First-principles data

Calculations on KPtPaTe3 in Cmcm with r2SCAN+rVV10 yield a band centre from the valence band top (filled shells, Pa 5f) of -1.39 eV, an electrons per atom (filled shells, Te 5s) of 1.7, a band centre from the valence band top (filled shells, Te 5s) of -11.48 eV, an electrons per atom (filled shells, Te 5p) of 4.3 and a band centre from the valence band top (filled shells, Te 5p) of -3.12 eV.

With r2SCAN+rVV10, we obtain for Sn2BaS3 in #11 a band centre from the valence band top (filled shells, S 3p) of -2.64 eV.

With r2SCAN+rVV10, we obtain for K3NaPa2Te6 in C2/m a band centre from the valence band top (filled shells, Te 5s) of -10.65 eV, an electrons per atom (filled shells, Te 5p) of 4.7 and a band centre from the valence band top (filled shells, Te 5p) of -2.23 eV.

With r2SCAN+rVV10, we obtain for C5H4Br2S4 in #14 a band centre from the valence band top (filled shells, Br 4p) of -2.61 eV.

With r2SCAN+rVV10, we obtain for PbCsBr2Cl in #63 a band centre from the valence band top (filled shells, Br 4p) of -1.51 eV, an electrons per atom (filled shells, Cl 3p) of 5.6 and a band centre from the valence band top (filled shells, Cl 3p) of -1.81 eV.

Calculations on RuTl2KCl6 in #59 with r2SCAN+rVV10 yield a band centre from the valence band top (filled shells, Ru 4d) of -2.35 eV, an electrons per atom (filled shells, Cl 3p) of 5.4 and a band centre from the valence band top (filled shells, Cl 3p) of -3.22 eV.

With r2SCAN+rVV10, we obtain for PbRb2HBr5 in #36 a band centre from the valence band top (filled shells, H 1s) of -5.82 eV, an electrons per atom (filled shells, Br 4p) of 5.5 and a band centre from the valence band top (filled shells, Br 4p) of -1.59 eV.

With r2SCAN+rVV10, we obtain for AcSCl in P21/c a band centre from the valence band top (filled shells, Cl 3p) of -2.89 eV.

With r2SCAN+rVV10, we obtain for K3CeP2 in Ibam a band centre from the valence band top (filled shells, P 3p) of -1.63 eV.

Calculations on InAg5Cl12 in #2 with r2SCAN+rVV10 yield a band centre from the valence band top (filled shells, Cl 3p) of -2.71 eV.

Calculations on Rb2AmCl5 in Pnma with r2SCAN+rVV10 yield a band centre from the valence band top (filled shells, Cl 3p) of -2.32 eV.

Calculations on AgYCaTe2S in #63 with r2SCAN+rVV10 yield a band centre from the valence band top (filled shells, Te 5p) of -2.26 eV, an electrons per atom (filled shells, S 3p) of 5.0 and a band centre from the valence band top (filled shells, S 3p) of -3.37 eV.

Calculations on InRbIBr in #123 with r2SCAN+rVV10 yield a band centre from the valence band top (filled shells, I 5p) of -2.27 eV, an electrons per atom (filled shells, Br 4p) of 5.5 and a band centre from the valence band top (filled shells, Br 4p) of -2.41 eV.

With r2SCAN+rVV10, we obtain for SnInCuSe4 in #74 a band centre from the valence band top (filled shells, Sn 5s) of -7.80 eV, an electrons per atom (filled shells, Sn 5p) of 2.0, an electrons per atom (filled shells, Se 4p) of 4.6 and a band centre from the valence band top (filled shells, Se 4p) of -2.82 eV.

Calculations on Al8SbAs7 in #216 with DFT-r2SCAN yield a band centre from the valence band top (filled shells, As 4s) of -10.90 eV, an electrons per atom (filled shells, As 4p) of 3.9 and a band centre from the valence band top (filled shells, As 4p) of -2.73 eV.

With DFT-r2SCAN, we obtain for Cu2LiAsSe4 in #121 a band centre from the valence band top (filled shells, Se 4p) of -3.44 eV.